DFT results

gallium antimonide (GaSb) (#221) was studied in DFT (LDA), where its density of states within about 0.2 eV of the Fermi level equals 0.517 states/eV per atom.

SnSi3C2Ge2 (#8) was studied in MS2, where its density of states within about 0.2 eV of the Fermi level equals 0.225 states/eV per atom.

C11b niobium disilicide was studied in DFT-PBE, where its density of states within about 0.2 eV of the Fermi level equals 0.314 states/eV per atom and its mean Fermi velocity equals 6.682 10⁵ m/s.

ruthenium aluminide (RuAl) (#198) (same cell size and shape as RuSi) was studied in DFT-r2SCAN, where its density of states within about 0.2 eV of the Fermi level equals 0.644 states/eV per atom.

IrPt intermetallic (#221) (same cell size and shape as CoPt) was studied in vdW-DF-cx, where its density of states within about 0.2 eV of the Fermi level equals 1.247 states/eV per atom.

Within LAK, Sr2TiNbO6 (strontium titanium niobium oxide) (#123) (uniaxial ε_[110] = +2.4%, ε_⊥ = 0) is found to have a density of states within about 0.2 eV of the Fermi level of 0.213 states/eV per atom.

HfTaVC2 (R3m) was studied in DFT-PBEsol, where its density of states within about 0.2 eV of the Fermi level equals 0.401 states/eV per atom, its Drude plasma energy (mean over directions) equals 2.632 eV, its Drude plasma energy (in the basal plane) equals 2.655 eV, its Drude plasma energy (along c) equals 2.586 eV, its resistivity times mean free path, ρλ (mean over directions) equals 20.26 10⁻¹⁶ Ω m² and its resistivity times mean free path, ρλ (in the basal plane) equals 19.39 10⁻¹⁶ Ω m².

mercurous chloride (HgCl) (#225) was studied in PBEsol+D3(BJ), where its density of states within about 0.2 eV of the Fermi level equals 0.531 states/eV per atom, its mean Fermi velocity equals 6.431 10⁵ m/s and its energy relative to the I4/mmm structure equals 320.8 meV/atom.

Mg3B5C (#38) (biaxial ε_∥ = -1.2%, (010) plane) was studied in vdW-DF-cx, where its density of states within about 0.2 eV of the Fermi level equals 0.148 states/eV per atom.

NaPd4Sb2 (sodium palladium antimonide) (#166) was studied in DFT-PBE, where its density of states within about 0.2 eV of the Fermi level equals 0.508 states/eV per atom.

Within vdW-DF-cx, Fe2Co3Ni3 intermetallic (#99) (-2.25% uniaxial strain parallel to [110]) is found to have a density of states within about 0.2 eV of the Fermi level of 0.849 states/eV per atom, a spin polarisation near the Fermi level of -49.00 % and a largest spin moment on one atom of 2.679 μB.

Within DFT-PBE, C5Si3 (P3m1) (at 2 GPa) is found to have a density of states within about 0.2 eV of the Fermi level of 0.182 states/eV per atom.

Within DFT-PBE, Ag2Hg (P6/mmm) is found to have a density of states within about 0.2 eV of the Fermi level of 0.325 states/eV per atom, a shear modulus (Hill average) of 10.37 GPa, a Young's modulus (Hill average) of 29.72 GPa, an elastic constant C11 of 100.5 GPa, an elastic constant C12 of 74.54 GPa and an elastic constant C13 of 43.73 GPa.

Within LAK, ZrTi2Nb2N5 (zirconium titanium niobium nitride) (#160) (-3.6% uniaxial strain parallel to [0001]) (remark: doubtful: the k-mesh, or the interpolation on it, may be too coarse) is found to have a density of states within about 0.2 eV of the Fermi level of 0.414 states/eV per atom.

Within DFT-PBE, Cr2HF (#115) (6 GPa) (remark: not the ground state) is found to have a density of states within about 0.2 eV of the Fermi level of 1.075 states/eV per atom, a mean Fermi velocity of 1.731 10⁵ m/s, a spin polarisation near the Fermi level of 60.40 % and a largest spin moment on one atom of 1.781 μB.

Within PBE+rVV10L, In3SbSe3Te3 (#6) (same cell size and shape as Bi3SbSe3Te3) is found to have a density of states within about 0.2 eV of the Fermi level of 0.194 states/eV per atom.